Computed values

monoclinic HfO2 in P21/c, Si on Hf's site, charge +1, spin 1/2, about C1 symmetry, nucleus: Hf with 7 O at 2.03 to 2.27 Å, 2.15 Å from the atom with the most spin by DD-PBE0 on HSE06 geometries → net spin on the atom (in its Voronoi cell) -0.003 electrons
alpha-quartz SiO2 in P3221, Al on Si's site next to C on Si's site, charge 0, spin 1/2, about C1 symmetry, nucleus: Si with 4 O at 1.60 to 1.66 Å, 1.66 Å from the atom with the most spin by PBEsol on HSE06 geometries → net spin on the atom (in its Voronoi cell) -0.006 electrons
4H-SiC in P6_3mc, nickel interstitial defect, 4H polytype, charge +1, spin 1/2, about Cs symmetry, nucleus: Si with 4 C at 1.85 to 2.06 Å and 1 Ni at 2.22 Å, 2.22 Å from the atom with the most spin, mean of 2 alike by r2SCAN on HSE06 geometries → net spin on the atom (in its Voronoi cell) 0.002 electrons
diamond cubic Si in Fd-3m, selenium-vacancy complex, charge -1, spin 1/2, about Cs symmetry, nucleus: Si with 4 Si at 2.36 Å, 4.08 Å from the atom with the most spin, mean of 2 alike by r2SCAN on HSE06 geometries (remark: sensitive to the k-mesh) → net spin on the atom (in its Voronoi cell) 0.017 electrons
beta-Si3N4 in P6_3/m, iron incorporated on the silicon sublattice, charge -1, spin 5/2, about Cs symmetry, nucleus: Si with 4 N at 1.68 to 1.75 Å, 3.01 Å from the atom with the most spin, mean of 3 alike by HSE06 hybrid DFT → net spin on the atom (in its Voronoi cell) 0.014 electrons, net s spin on the atom (in its PAW sphere) 0.001 electrons, net p spin on the atom (in its PAW sphere) 0.004 electrons, net d spin on the atom (in its PAW sphere) 0.006 electrons
zinc-blende SiGe in F-43m, B on Si's site next to a vacancy of Si, an ordered alloy, charge 0, spin 1/2, about Cs symmetry, nucleus: Si with 4 Ge at 2.40 to 2.41 Å, 2.41 Å from the atom with the most spin, mean of 2 alike by HSE06 hybrid DFT → net spin on the atom (in its Voronoi cell) 0.046 electrons, net s spin on the atom (in its PAW sphere) 0.001 electrons, net p spin on the atom (in its PAW sphere) 0.011 electrons, net d spin on the atom (in its PAW sphere) 0.003 electrons